AgSbF8 (C2/m) by r2SCAN meta-GGA -> total magnetic moment per atom 0.00 Bohr magnetons per atom